Task: estimate the HSE result for $\mathrm{Mn_{Sc}}$ in In$_{3}$Sc$_{2}$La (P4/mmm, no. 123) (1 of 8 replaced) (remark: doubtful).
Answer: ΔE$_{sub}$ 0.84 eV

Task: estimate the HSE result for $\mathrm{P_{Se}}$ in Th3P4-type La$_{3}$Se$_{4}$ (6.25% P doping).
Answer: near-Fermi-level density of states (DOS, window half-width ≈ 0.4 eV) 0.450 states/eV per atom

Task: estimate the HSE result for the (11$\bar{2}$0) surface of NaBC (P6$_{3}$/mmc, no. 194) (4.2 Å thick film).
Answer: calculated lowest direct bandgap 1.895 eV

Q: What does r²SCAN give for Zn$_{2}$RhBa (R3m, no. 160)?
A: The C$_{13}$ is 24.92 GPa, the C$_{33}$ is 85.32 GPa, the C$_{44}$ is 9.96 GPa, the Hill-averaged Poisson ratio is 0.354, the polycrystalline longitudinal sound velocity is 3.531 km/s and the speed of sound (shear waves, polycrystal) is 1.678 km/s.